MAX-phase Hf2AlC
functional: HSE06 hybrid DFT
mean density of states in a window of roughly ±0.2 eV centred on E_F: 0.229 states/eV per atom